DFT results

| crystal | case | functional | remark | result |
|---|---|---|---|---|
| surface reaction CH3C(CH2)C(C)CH2(ads) + O(ads) → CH2C(C)C(CH2)CH2(ads) + OH(ads) on Ru(10-15) | - | RPBE//rev-vdW-DF2 | the barrier may be too low, as DFT didn't follow the whole path | Ea relative to separately adsorbed reactants 1.85 eV |
| pristine Co(0001) | Mo atom (bonded to 2 O and 2 Cl, and to Co of the surface) of intact adsorbed MoO2Cl2, adsorbed at an areal density of 1.19/nm² | r2SCAN ΔSCF on r2SCAN+rVV10 geometries | not checked against measurements; partly dissociated, with a bond stretched by over 18%; at best metastable, as a reacted form is lower; about the mean of a spin-split line; less sure for a transition metal in a compound | Mo 3d5/2 core-level shift relative to Mo bonded to 2 O and 2 Cl in gas-phase MoO2Cl2 after adding the work function of the adsorbate-free surface -5.33 eV; initial-state contribution to the Mo 3d5/2 core-level shift relative to Mo bonded to 2 O and 2 Cl in gas-phase MoO2Cl2, after adding the work function of the adsorbate-free surface -1.31 eV; final-state (screening) part of the Mo 3d5/2 shift (relative to Mo bonded to 2 O and 2 Cl in gaseous MoO2Cl2, after adding the adsorbate-free surface's work function) -4.02 eV |
| free pair of neutral ruthenium and lead atoms | lowest-energy state found, with respect to the isolated atoms | scalar-relativistic LDA | not checked against measurements; lacks spin-orbit coupling, which matters here | interatomic potential at 1.8 Å 5.400 eV; interatomic potential at 2 Å -0.950 eV; interatomic potential at 2.2 Å -3.408 eV; interatomic potential at 2.4 Å -4.068 eV |
| a free-standing (001) film of 6 cation layers cut from antipolar orthorhombic (Pbca) ZrO2 | indexed on a 10.1 × 5.3 × 5.1 Å cell, with 2 H2O taken up on each face per 53 Å² cell | LDA on r2SCAN+rVV10 geometries | not checked against measurements | E_rel w.r.t. monoclinic P21/c bulk and H2O(g) at 0 K 155.9 meV per cation; ΔE_bulk of the parent phase relative to the m-phase (P21/c) 26.4 meV per cation |
| the reaction POF3* → PF3* + O* on Rh(111) | - | RPBE//rev-vdW-DF2 | - | Ea,app (from the gas-phase reactant) 0.57 eV |
| interstitial F at the (211) twin boundary in θ-CuAl2 | solute coverage 1.36 atoms/nm² | PBEsol | not checked against measurements; may include another fault beside the boundary | segregation energy at the most favourable site relative to the corresponding bulk CuAl2 site, negative if bound -0.43 eV |
| amorphous Ta2O5 with 4.7 OH per nm² | reaction HfCpCl3 → Hf(C5H5)Cl2* + Cl* (HfCpCl3 = trichloro(cyclopentadienyl)hafnium), 1.27 nm² cell | optB88-vdW//r2SCAN+rVV10 | r2SCAN+rVV10 missed its lab check on barriers; includes a surface proton's move; one patch of a glass that a learned potential made; the saddle may be that of another motion; the slab has a lower form | activation energy from the adsorbed state 0.94 eV |
| amorphous InGaZnO4 network | reaction Zn-O + H2O → Zn-OH + H-O of one molecule with one Zn-O bond, at one 1.99 Å bond picked for a low product, with the attacked Zn bonded to 4 O, and the leaving O to 1 Ga, 1 Zn and 1 In at angles of 100° and 116° to the bond | r2SCAN+rVV10 | this method missed its lab check on reaction energies; a learned potential made the glass; other bonds change too; the search is unsure in glasses with a metal; the molecule falls apart with no barrier; includes a lasting rearrangement of the glass | free energy change of the reaction at 25 °C with every gaseous species at 1 bar -0.08 eV; free energy change of the reaction at 400 °C with every gaseous species at 1 bar 0.59 eV; free energy change of the reaction at 900 °C with every gaseous species at 1 bar 1.44 eV |
| a-SiO2 with an OH site density of 4.1 sites/nm² | PCl3 adsorbed, 1.45 nm² supercell | optB88-vdW//r2SCAN+rVV10 | not checked against measurements; one patch of a glass that a learned potential made; the slab has a lower form | ΔE_ads for the molecularly adsorbed state (negative = stable) -0.82 eV |
| yttrium substituted on the hafnium site at the 180° domain wall on (100) in ferroelectric Pca2_1 Hf0.5Zr0.5O2 | wall preserving the tetragonal pattern and polar-layer registry, alternating cation layers stacked along c, defect of charge -1 at (0, 0, 0) in the nonpolar parent cell, one per 51 Å² of wall, oxygen shifting only within its metal tetrahedron as the wall advances | LDA on r2SCAN+rVV10 geometries | not checked against measurements; depends on the cell's width | total barrier to moving the same area of domain wall with no defect present 0.293 eV |
| Ti-alloyed polar Pca2₁ Hf0.5Zr0.5O2 with Ti on 6.25% of cation sites | (001) epitaxial film, -3% biaxial strain, alloy modeled by one Hf15Zr15Ti2O64 SQS | r2SCAN+rVV10 | - | ECN(O) 3.4; mean bond distance of O to its bonded neighbours 2.102 Å |
| amorphous organosilicate dielectric (SiCOH) averaging 0.67 methyl groups per silicon atom (simulated as Si27C18O45H54) | one NO molecule, bottleneck of one cell, d(center–nearest atom) = 1.74 Å in the unperturbed host, guest–host d_min = 2.51 Å for O···H | rev-vdW-DF2 on r2SCAN+rVV10 geometries | not checked against measurements; the glass is a bond-switching model; the search can miss sites where the gas takes an electron or reacts; what the saddle joins is unconfirmed; a structure isn't fully relaxed; the top is approximate, as no saddle converged | diffusion barrier (highest point on the lowest-barrier path through the glass, relative to the lowest-energy site) 0.20 eV |